Simulation summary

A (111)-oriented film of niobium (thickness ≈ 8 Å, Mo substituted for the outermost Nb) was studied in r²SCAN, where its N(E) within ~0.2 eV of E<sub>F</sub> equals 0.936 states/eV per atom.
Within PBEsol, CoFeNi (P3m1, No. 156) is found to have a C<sub>12</sub> of 159.2 GPa, a C<sub>13</sub> of 113.3 GPa, a C<sub>33</sub> of 393.4 GPa, a C<sub>44</sub> of 48.70 GPa and a maximum atom-resolved spin moment of 2.303 μB.